First-principles data

| Compound | Symmetry | Theory | Result |
|---|---|---|---|
| ScPd₆Ga₂ | C2/m | r²SCAN | Sc 3d contribution to N(E_F) in states per eV per Sc atom 0.46; Pd 4d contribution to N(E_F) in states per eV per Pd atom 0.24; Ga 4s contribution to N(E_F) in states per eV per Ga atom 0.085; Ga 4p contribution to N(E_F) in states per eV per Ga atom 0.42 |
| Y₃Ir₇Si₄ | C2/m | r²SCAN | Y 4d contribution to N(E_F) in states per eV per Y atom 0.33; Ir 5d contribution to N(E_F) in states per eV per Ir atom 0.32; Si 3p contribution to N(E_F) in states per eV per Si atom 0.21 |
| ScPd2Zn3 | P6/mmm | r²SCAN | Sc 3d contribution to N(E_F) in states per eV per Sc atom 1.42; Pd 4d contribution to N(E_F) in states per eV per Pd atom 0.14; Zn 3d contribution to N(E_F) in states per eV per Zn atom 0.012 |
| Ba3SrPt2 | C2/m | r2SCAN+rVV10 | Ba 5d contribution to N(E_F) in states per eV per Ba atom 0.44; Sr 4d contribution to N(E_F) in states per eV per Sr atom 0.28; Pt 5d contribution to N(E_F) in states per eV per Pt atom 0.034 |